First-principles data

At the HSE06 on r2SCAN+rVV10 geometries level, a free-standing (110) film of 6 cation layers cut from tetragonal (P42/nmc) Hf0.5Zr0.5O2 (indexed on a 3.6 × 3.6 × 5.2 Å cell, Hf and Zr in alternate planes, with 2 × (O replaced by 2 F) on each face per 26 Å² cell) (remark: not checked against measurements) shows an energy of the crystal that it was cut from relative to the bulk monoclinic (P21/c) phase of 124.8 meV per cation.
According to LDA on r2SCAN+rVV10 geometries, a free-standing cubic (P-43m) HfO<sub>2</sub>(111) slab with 5 cation layers (adsorbate density 2 H<sub>2</sub>O/44 Å² on each face) (remark: not checked against measurements) has an energy of the crystal that it was cut from relative to the bulk monoclinic (P21/c) phase of 127.7 meV per cation.
At the one-shot HSE06 on r2SCAN+rVV10 orbitals and geometries level, a slab model of the orthorhombic Pbcn ZrO<sub>2</sub> (011) surface (free-standing, 7 cation layers) (indices defined for lattice constants 5.0, 5.6, 5.2 Å, nothing adsorbed) (remark: not checked against measurements) shows an energy of the crystal that it was cut from relative to the bulk monoclinic (P21/c) phase of 108.6 meV per cation.